DFT results

- wurtzite GaN, Tc on Ga's site, charge +1, spin 1/2, about Cs symmetry, nucleus: Ga with 4 N at 1.94 to 1.97 Å, 3.28 Å from the atom with the most spin, mean of 2 alike: DD-PBE0 on HSE06 geometries (remark: the isotropic part lacks core polarization) ⁶⁹Ga isotropic hyperfine coupling 6.50 MHz, ⁶⁹Ga anisotropic hyperfine parameter b (A∥ = a + 2b) 1.57 MHz
- beta-gallium oxide, In(Ga)–Li(Ga), charge -1, spin 1/2, on the Ga site with 4 O at a mean 1.84 Å and the Ga site with 6 O at a mean 2.00 Å, about C1 symmetry, nucleus: Ga with 6 O at 1.84 to 2.12 Å, 4.21 Å from the atom with the most spin: PBEsol on HSE06 geometries (remark: the isotropic part lacks core polarization) ⁶⁹Ga isotropic hyperfine coupling -19.6 MHz, ⁶⁹Ga anisotropic hyperfine parameter b (A∥ = a + 2b) 0.77 MHz
- zincblende gallium arsenide, Os(Ga), charge 0, spin 1/2, about C3v symmetry, nucleus: Ga with 4 As at 2.45 to 2.46 Å, 4.09 Å from the atom with the most spin, mean of 3 alike: HSE06 hybrid DFT (remark: sensitive to the k-mesh; the isotropic part lacks core polarization) ⁶⁹Ga isotropic hyperfine coupling 224 MHz, ⁶⁹Ga anisotropic hyperfine parameter b (A∥ = a + 2b) 8.18 MHz